DFT results

At the r²SCAN level, MnS [I-4m2, #119] shows a largest spin moment on one atom of 4.127 μB. As measured, MnS (α, Fm-3m) has an ordered moment of 5 μB (for Mn, low temperature, neutron diffraction).